Simulation summary

compound & system & functional & remark & energy relative to the stoichiometric interface (O2 reference at 0 K, uncorrected) [eV per O added] \\
\hline
a shorted capacitor of polar (Pca21) Hf0.5Zr0.5O2 (001) between Ti-ended TiN(111) electrodes & 8 cation planes thick, ordered alloy, rock-salt TiN strained to fit the film, abrupt single-domain model, polarization counted from cubic fluorite, with 1 O added for each outermost cation at its top interface, polarized away from the top interface & spin-polarized r2SCAN+rVV10 on geometries relaxed without spin & not checked against measurements; the film became distorted at an interface; the reference film became distorted at an interface; includes any change in the interface's reconstruction & -5.26 \\
a shorted capacitor of polar (Pca21) Hf0.5Zr0.5O2 (001) between W(110) electrodes & 8 cation planes thick, ordered alloy, bcc W strained to fit the film, abrupt single-domain model, polarization counted from cubic fluorite, with 1/2 O added for each outermost cation at its top interface, polarized toward the top interface & RPBE on r2SCAN+rVV10 geometries & not checked against measurements; includes any change in the interface's reconstruction & -3.39 \\